crystal & case & method & remark & result \\
\hline
bcc Mo(110) / C11b Re2Al(103) junction & stack given from the bottom up, 6/2 in-plane cell matching, maximum strain 2.8%, parallel close-packed rows & RPBE & the same calculation in r2SCAN missed its lab check; an idealized interface & interfacial work of adhesion, Re$_{2}$Al overlayer on Mo 5.14 J m⁻² \\
gas-phase dissociative ionization e⁻ + Si(NMe2)4 → Si(NMe2)3 + NMe2⁺ + 2 e⁻ & - & r²SCAN-D4//ωB97X-D3(BJ) & not checked against measurements; a ground state's spin is unsure; the ion is taken intact, though it has a lower isomer & thermochemical onset at 0 K 12.42 eV \\